| Crystal | Space group | Theory | Mean distance from La to its 12 nearest neighbours [Å] |
|---|---|---|---|
| Ca2La2Zn | Cmcm | r²SCAN | 3.712 |